DFT results

gas-phase ion-pair formation e⁻ + CoCp(vtms) → CoCp⁻ + SiMe3(vinyl)⁺ + e⁻, vtms: vinyltrimethylsilane
functional: r2SCAN-D4//ωB97X-D3(BJ)
remark: not checked against measurements; a structure keeps a stray imaginary mode
reaction threshold energy from thermochemistry at 0 K: 10.12 eV

pre-reaction complex of the gas-phase protolysis WO2Cl2 + PH3 → WO2(PH2)Cl + HCl, singlet
functional: PBE0-D3(BJ)//ωB97X-D3(BJ)
remark: not checked against measurements
relative enthalpy ΔH at 298 K (isolated reactants taken as zero): -36.6 kJ/mol

the gas-phase dissociative ionization e⁻ + MnCp(CO)(NH3) → MnCp(CO)⁺ + NH3 + 2 e⁻
functional: ωB97M-V//ωB97X-D3(BJ)
remark: not checked against measurements; a ground state's spin is unsure
reaction threshold energy from thermochemistry at 0 K: 6.63 eV

diffusion of the pair of substitutional Sb and a vacancy on Si sites in bulk C54 TiSi2
functional: r²SCAN
remark: this method missed its lab check
Em: 0.89 eV

a-Si2N2O (1.7 NH2 nm⁻², 3.4 OH nm⁻², 3.4 NH nm⁻²), etch step (*O)Si(OH)3 + H2O(g) → *OH + Si(OH)4(g) (H2O breaking the last Si-O back bond; once the site has reacted with 2 H2O), at the Si that starts bonded to O at 1.62, O at 1.62, O at 1.63 and O at 1.63 Å, whose 1.62 Å bond breaks, 1.18 nm² cell
functional: RPBE//r2SCAN+rVV10
remark: r2SCAN+rVV10 missed its lab check on barriers; its edge-sharing tetrahedra may be unusually reactive; one patch of a glass that a learned potential made; one site of one small amorphous model; the surface is metastable, as it has a lower form
activation energy from the adsorbed state: 1.67 eV
transition-state energy relative to the separated reactants: 1.52 eV
reverse barrier from the adsorbed products: 1.46 eV

(001)-oriented Si with an otherwise H-saturated 2×1 surface reconstruction, reaction Br* + H* → HBr(g) (recombinative desorption) at facing atoms of two dimer rows (Si-Br and Ge-H), 2.36 nm² cell
functional: r2SCAN+rVV10
remark: this method missed its lab check on barriers; no saddle was found
activation energy: 2.98 eV

Mo–N(CH3)2 bond scission step Mo((CH3)3CN)2(N(CH3)2)2* → Mo((CH3)3CN)2(N(CH3)2)* + N(CH3)2* on an Mo(110) surface carrying 24.0 B atoms nm⁻², 1.75 nm² cell
functional: rev-vdW-DF2
remark: this method missed its lab check on clean surfaces' barriers; the search may have missed a lower arrangement of the layer
reaction barrier measured from the adsorbed reactant: 0.32 eV
ETS relative to the gas-phase reactant: -3.96 eV
transition-state energy relative to that on the clean surface, both referenced to the gas phase: 0.01 eV

Bi3SbTe6 (R-3m, #166), selenium dopant on a tellurium site (SeTe), an ordered alloy, on the 3a site with 6 Bi neighbours at a mean 3.26 Å
functional: DD-RSH-CAM
remark: this method missed its lab check
only stable charge state q: 0.00 e

rutile SnO2 (P42/mnm), Ca on Sn's site, net spin 2 μB at charge 0 and 1 μB at charge -1
functional: HISS
remark: this method missed its lab check
charge-state transition level (0/-) referenced to the VBM: 1.56 eV
charge-state transition level (0/-) under the CBM: 2.49 eV

GaN, fluorine–hydrogen complex (F_N–H_i), net spin 0 μB at charge +3 and 1 μB at charge +2
functional: r²SCAN
remark: one charge is never the lowest (negative U); the pair isn't bound at some charges; one vibration describes it poorly; such values missed their lab check
electron–phonon coupling strength (Huang–Rhys factor) in charge state +3, from the geometry of charge state +2: 37
effective harmonic phonon energy of the q = +3 potential energy curve in the +3/+2 configuration coordinate diagram: 29 meV
effective harmonic phonon energy of the q = +2 potential energy curve in the +3/+2 configuration coordinate diagram: 26 meV
emission linewidth at 0 K for hole capture by the +2 charge state: 0.47 eV

reaction Si2H6* → SiH3SiH2* + H* on Si-terminated PtSi(011) (axes b < a < c) precovered with 3.8 CH2CHCH2 per nm², 1.58 nm² cell
functional: r2SCAN+rVV10//rev-vdW-DF2
remark: the same calculation in rev-vdW-DF2 missed its lab check on clean surfaces' barriers; the saddle has no imaginary mode on a rigid slab; the barrier may be too low, as DFT didn't follow the whole path
reaction barrier measured from the adsorbed reactant: 0.56 eV
reverse activation energy relative to the separately adsorbed products: 1.19 eV
ETS relative to the gas-phase reactant: 0.18 eV

Re (P63/mmc), free-standing 4.02 nm thick (0001) film, 18 atomic layers
functional: PBEsol on rescaled r2SCAN geometries
remark: this method missed its lab check on elements' work functions
electron work function: 5.02 eV